Ti2Cu3Al (Cmmm), (100) surface, 4.1 Å film
functional: BEEF-vdW
work function φ: 4.48 eV

CaScSe2 (P4/mmm), (110) surface, 14.0 Å film
functional: PBEsol
work function φ: 2.69 eV